tetragonal ordered GaP0.5Sb0.5 in P-4m2, (001) biaxial strain, ε = +3% by DFT-PBEsol -> minimum optical phonon frequency ω_min at the Γ point (imaginary modes negative) 68.76 cm-1
rhombohedral Al2Cu3Ru3 in R-3m by SevenNet-l3i5 (machine-learned potential) -> minimum optical phonon frequency ω_min at the Γ point (imaginary modes negative) 68.20 cm-1
orthorhombic ZnCuSc in Cmcm by DFT-PBEsol -> minimum optical phonon frequency ω_min at the Γ point (imaginary modes negative) 86.37 cm-1
trigonal Sn3SeTe2 in P-3m1, (0001) biaxial strain, ε = -1.5% by DFT-PBEsol -> minimum optical phonon frequency ω_min at the Γ point (imaginary modes negative) 33.81 cm-1
ZrPtSi in Pnma by MACE-MPA-0 (machine-learned potential) -> minimum optical phonon frequency ω_min at the Γ point (imaginary modes negative) 81.66 cm-1
1T-PtSe2 in P-3m1 by PBE+D3(BJ) -> minimum optical phonon frequency ω_min at the Γ point (imaginary modes negative) 160.3 cm-1
cubic Zn3ScB in Pm-3m by DFT-PBE -> minimum optical phonon frequency ω_min at the Γ point (imaginary modes negative) -137.6 cm-1
trigonal GaSrGeH in P3m1, (10-10) biaxial strain, ε = -1% by DFT-PBEsol -> minimum optical phonon frequency ω_min at the Γ point (imaginary modes negative) 121.4 cm-1
ZnO in F-43m, -3% biaxial strain in the (110) plane by Tersoff (force field) -> minimum optical phonon frequency ω_min at the Γ point (imaginary modes negative) 588.9 cm-1
potarite (HgPd) in P4/mmm, (001) biaxial strain, ε = +4.5% by PET-OMat-S (machine-learned potential) -> minimum optical phonon frequency ω_min at the Γ point (imaginary modes negative) 121.7 cm-1
WMoSe4, sheet, +1.5% uniaxial strain in its plane, at right angles to a shortest lattice vector by Stillinger-Weber (force field) -> minimum optical phonon frequency ω_min at the Γ point (imaginary modes negative) 120.7 cm-1
orthorhombic Ta2S5 in Pmmn by DFT-PBE (remark: doubtful: it relaxed to a cell whose proportions differ from the given one's by over 8%) -> minimum optical phonon frequency ω_min at the Γ point (imaginary modes negative) 26.19 cm-1
MgPbN2 in P3m1, at 12 GPa by DFT-PBEsol -> minimum optical phonon frequency ω_min at the Γ point (imaginary modes negative) 84.78 cm-1
monoclinic Pb2Sr2As3Cl3 in Cm by MACE-MPA-0 (machine-learned potential) -> minimum optical phonon frequency ω_min at the Γ point (imaginary modes negative) 25.57 cm-1
GaAl6Sb7 in R3m by MACE-MPA-0+D3(BJ) (machine-learned potential) -> minimum optical phonon frequency ω_min at the Γ point (imaginary modes negative) 27.43 cm-1
hexagonal Na6NP in P-6m2 by PET-MAD-S 1.6 (machine-learned potential) -> minimum optical phonon frequency ω_min at the Γ point (imaginary modes negative) 54.22 cm-1
trigonal Zn3S2Te in P3m1 by PET-OMat-S (machine-learned potential) -> minimum optical phonon frequency ω_min at the Γ point (imaginary modes negative) 42.70 cm-1
orthorhombic Ga2Fe3Mn3 in Amm2 by SevenNet-0 (machine-learned potential) -> minimum optical phonon frequency ω_min at the Γ point (imaginary modes negative) 68.77 cm-1
PbAl2ZrO6 in I-42m by MACE-MPA-0+D3(BJ) (machine-learned potential) -> minimum optical phonon frequency ω_min at the Γ point (imaginary modes negative) -231.2 cm-1
rhombohedral In2S3 in R-3m by PBE+D3(BJ) -> minimum optical phonon frequency ω_min at the Γ point (imaginary modes negative) -81.12 cm-1
rhombohedral ordered Mg0.5Zn0.5O in R-3m, (0001) biaxial strain, ε = +1.6% by MACE-MPA-0 (machine-learned potential) -> minimum optical phonon frequency ω_min at the Γ point (imaginary modes negative) 147.3 cm-1
cubic ordered Mg0.5Cd0.5Al2O4 in F-43m by DFT-PBEsol -> minimum optical phonon frequency ω_min at the Γ point (imaginary modes negative) 162.7 cm-1, average high-frequency dielectric constant 3.401, directionally averaged long-wavelength refractive index 1.844, birefringence Δn (ne − no) 0.000
CsCl-type ZnLa in Pm-3m, ε_biax = -3% in the (111) plane, all other strains zero by PET-OMAD-S (machine-learned potential) -> minimum optical phonon frequency ω_min at the Γ point (imaginary modes negative) 124.0 cm-1
MoS2, nanosheet by PET-OMat-S (machine-learned potential) -> minimum optical phonon frequency ω_min at the Γ point (imaginary modes negative) 275.9 cm-1